Calculated properties

r²SCAN+rVV10 gives RbBiGeS$_4$ (space group P2$_1$/c) an EFG V$_{zz}$ (Rb) of 2.25 ×10²¹ V/m², an EFG asymmetry parameter η at the Rb site of 0.27, a magnitude of the Rb quadrupole coupling constant of 7.25 MHz, a maximum rubidium nuclear quadrupole resonance (NQR) frequency of 3.67 MHz, an EFG V$_{zz}$ (Bi) of 10.5 ×10²¹ V/m² and an EFG asymmetry parameter η at the Bi site of 0.10.

r²SCAN+rVV10 predicts that Rb$_2$UO$_2$S$_2$ (space group C2/m) has an EFG V$_{zz}$ (Rb) of -1.20 ×10²¹ V/m², an EFG asymmetry parameter η at the Rb site of 0.41, a magnitude of the Rb quadrupole coupling constant of 3.86 MHz, a maximum rubidium nuclear quadrupole resonance (NQR) frequency of 1.98 MHz, an EFG V$_{zz}$ (U) of 49.6 ×10²¹ V/m² and an EFG asymmetry parameter η at the U site of 0.66.